Simulation summary

[r2SCAN meta-GGA] K3RbBeSb2 [#160]: static ε_r = 8
[DFT (PBEsol)] CsNa2BiBr6 [R3]: static ε_r = 9
[DFT (PBEsol)] KCuH2 [#12], +1% [001] uniaxial strain: static ε_r = 10
[DFT (PBEsol)] Mg4ZnSSe4 [R3m]: static ε_r = 8